First-principles data

PET-MAD (a learned potential) gives an elementary silicon diffusion step along the O–Si⁴⁺–O linkage in model A of the Si(111)–SiO2 boundary (around site 3, Si–O–Si = 117° and 130°) a formation energy relative to the atom in crystalline Si of 3.83 eV and an energy change in the hop of 0.374 eV.